Computed values

Crystal  System  Theory  Remark  Result
Si(100)(2×1)-H, one H atop each dimer atom  etch step Cl2(g) → Cl (on a further Si and a further Si) + Cl (on a further Si), with the surface's Si-Si parted (the first reaction of Cl2 near the Si-Si back bond of (*Si)SiCl3; once the site has reacted with 2 HCl), 1.18 nm² cell  HSE06-D3(BJ)//r2SCAN+rVV10  r2SCAN+rVV10 missed its lab check on barriers; a lower path may exist; another bond may react more easily  activation barrier (from the adsorbed state) 0.60 eV; transition-state energy (relative to the separated reactants) 0.32 eV; reverse barrier 0.98 eV; overall barrier (largest rise from any state to a later one) 0.60 eV
one Zr atom on free-standing monolayer 1T-PtSe2 with one Se vacancy in the upper face  at the transition state for passing through  r2SCAN+rVV10  the spin state depends on the k-mesh  Hirshfeld moment of Zr 0.04 μB; net spin moment 2 μB
excess Sb atom in non-crystalline TaN  relaxed from the largest voids, mean over sites  RPBE on r2SCAN geometries  not checked against measurements; a learned potential made the glass  solution energy (against bulk Sb) 1.97 eV
gas-phase ion-pair formation e⁻ + TiF(NMe2) → Ti(NMe2)⁺ + F⁻ + e⁻  -  CCSD(T)//ωB97X-D3(BJ)  not checked against measurements  thermochemical threshold energy at 0 K 9.24 eV